Calculated properties

At the N12-SX level, Mg3BN3 [P4/mmm] shows a calculated band gap of 1.40 eV.